Task: estimate the scalar-relativistic CCSD(T) result for a single gas-phase pair of neutral O and F atoms (energies in the center-of-mass system, collision at zero impact parameter, lowest state found) (remark: not checked against measurements).
Answer: distance of closest approach (at 1 eV) 1.063 Å, distance of closest approach (at 3 eV) 1.009 Å, distance of closest approach (at 10 eV) 0.902 Å, distance of closest approach (at 100 eV) 0.593 Å, distance of closest approach (at 300 eV) 0.4319 Å and distance of closest approach (at 1000 eV) 0.2654 Å

Task: estimate the scalar-relativistic r²SCAN result for an isolated pair of neutral Be and Ni atoms (lowest electronic state found, head-on collision, by centre-of-mass energy) (remark: not checked against measurements).
Answer: distance of closest approach (at 1 eV) 1.342 Å, distance of closest approach (at 3 eV) 1.240 Å, distance of closest approach (at 10 eV) 1.059 Å, distance of closest approach (at 30 eV) 0.863 Å, distance of closest approach (at 100 eV) 0.653 Å and distance of closest approach (at 300 eV) 0.4658 Å

Q: What does scalar-relativistic MP2 give for a single gas-phase pair of neutral Rb and In atoms (energies in the center-of-mass system, collision at zero impact parameter, lowest state found) (remark: not checked against measurements)?
A: The distance of closest approach (at 1000 eV) is 0.683 Å and the distance of closest approach (at 3000 eV) is 0.4799 Å.

Q: What does scalar-relativistic Hartree-Fock give for a single gas-phase pair of neutral Na and Ca atoms (energies in the center-of-mass system, collision at zero impact parameter, lowest state found) (remark: not checked against measurements)?
A: The distance of closest approach (at 1000 eV) is 0.4073 Å and the distance of closest approach (at 3000 eV) is 0.247 Å.

Q: What does scalar-relativistic Hartree-Fock give for a single gas-phase pair of neutral P and Co atoms (energies in the center-of-mass system, collision at zero impact parameter, lowest state found) (remark: not checked against measurements)?
A: The distance of closest approach (at 1 eV) is 1.998 Å, the distance of closest approach (at 3 eV) is 1.771 Å, the distance of closest approach (at 10 eV) is 1.455 Å, the distance of closest approach (at 30 eV) is 1.161 Å, the distance of closest approach (at 100 eV) is 0.890 Å and the distance of closest approach (at 300 eV) is 0.684 Å.

Q: What does scalar-relativistic CCSD(T) give for a single gas-phase pair of neutral N and Sb atoms (energies in the center-of-mass system, collision at zero impact parameter, lowest state found) (remark: not checked against measurements)?
A: The distance of closest approach (at 1 eV) is 1.476 Å, the distance of closest approach (at 3 eV) is 1.426 Å, the distance of closest approach (at 10 eV) is 1.312 Å, the distance of closest approach (at 30 eV) is 1.146 Å, the distance of closest approach (at 100 eV) is 0.899 Å and the distance of closest approach (at 300 eV) is 0.666 Å.

Q: What does scalar-relativistic PBE0 give for a single gas-phase pair of neutral H and Sc atoms (energies in the center-of-mass system, collision at zero impact parameter, lowest state found) (remark: not checked against measurements)?
A: The distance of closest approach (at 1 eV) is 1.181 Å, the distance of closest approach (at 3 eV) is 1.076 Å, the distance of closest approach (at 10 eV) is 0.874 Å, the distance of closest approach (at 30 eV) is 0.653 Å, the distance of closest approach (at 100 eV) is 0.4403 Å and the distance of closest approach (at 300 eV) is 0.2757 Å.

Q: What does scalar-relativistic ωB97M-V give for a single gas-phase pair of neutral V and Cr atoms (energies in the center-of-mass system, collision at zero impact parameter, lowest state found) (remark: not checked against measurements)?
A: The distance of closest approach (at 1 eV) is 1.544 Å, the distance of closest approach (at 3 eV) is 1.401 Å, the distance of closest approach (at 10 eV) is 1.241 Å, the distance of closest approach (at 30 eV) is 1.080 Å, the distance of closest approach (at 100 eV) is 0.873 Å and the distance of closest approach (at 300 eV) is 0.688 Å.

Q: What does scalar-relativistic MP2 give for a single gas-phase pair of neutral Sb and Ba atoms (energies in the center-of-mass system, collision at zero impact parameter, lowest state found) (remark: not checked against measurements)?
A: The distance of closest approach (at 1 eV) is 2.365 Å, the distance of closest approach (at 3 eV) is 2.212 Å, the distance of closest approach (at 10 eV) is 1.956 Å, the distance of closest approach (at 30 eV) is 1.658 Å, the distance of closest approach (at 100 eV) is 1.317 Å and the distance of closest approach (at 300 eV) is 1.023 Å.

Task: estimate the scalar-relativistic ωB97M-V result for an isolated pair of neutral Tc and Au atoms (lowest electronic state found, head-on collision, by centre-of-mass energy) (remark: not checked against measurements).
Answer: distance of closest approach (at 1000 eV) 0.736 Å and distance of closest approach (at 3000 eV) 0.539 Å

Q: What does scalar-relativistic MP2 give for a single gas-phase pair of neutral B and Mn atoms (energies in the center-of-mass system, collision at zero impact parameter, lowest state found) (remark: not checked against measurements; less sure, as one determinant describes the pair poorly)?
A: The distance of closest approach (at 30 eV) is 0.895 Å.

Task: estimate the scalar-relativistic r²SCAN result for a single gas-phase pair of neutral Fe and Se atoms (energies in the center-of-mass system, collision at zero impact parameter, lowest state found) (remark: not checked against measurements).
Answer: distance of closest approach (at 1000 eV) 0.557 Å and distance of closest approach (at 3000 eV) 0.3896 Å

Task: estimate the scalar-relativistic MP2 result for a single gas-phase pair of neutral Y atoms (energies in the center-of-mass system, collision at zero impact parameter, lowest state found) (remark: not checked against measurements).
Answer: distance of closest approach (at 1000 eV) 0.644 Å

Task: estimate the scalar-relativistic LDA result for a single gas-phase pair of neutral N and W atoms (energies in the center-of-mass system, collision at zero impact parameter, lowest state found) (remark: not checked against measurements).
Answer: distance of closest approach (at 300 eV) 0.658 Å, distance of closest approach (at 1000 eV) 0.4584 Å and distance of closest approach (at 3000 eV) 0.3093 Å

Task: estimate the scalar-relativistic r²SCAN result for an isolated pair of neutral Ne and Cl atoms (lowest electronic state found, head-on collision, by centre-of-mass energy) (remark: not checked against measurements).
Answer: distance of closest approach (at 1 eV) 1.958 Å, distance of closest approach (at 3 eV) 1.690 Å, distance of closest approach (at 10 eV) 1.366 Å, distance of closest approach (at 30 eV) 1.051 Å, distance of closest approach (at 100 eV) 0.783 Å and distance of closest approach (at 300 eV) 0.582 Å

Q: What does scalar-relativistic ωB97M-V give for a single gas-phase pair of neutral Ge and Tc atoms (energies in the center-of-mass system, collision at zero impact parameter, lowest state found) (remark: not checked against measurements)?
A: The distance of closest approach (at 1 eV) is 1.780 Å, the distance of closest approach (at 3 eV) is 1.705 Å, the distance of closest approach (at 10 eV) is 1.556 Å, the distance of closest approach (at 30 eV) is 1.354 Å, the distance of closest approach (at 100 eV) is 1.091 Å and the distance of closest approach (at 300 eV) is 0.849 Å.